First-principles data

Crystal; Symmetry; Theory; Formation energy [eV per atom]
InSnAsSe; P3m1; r2SCAN+rVV10; -0.3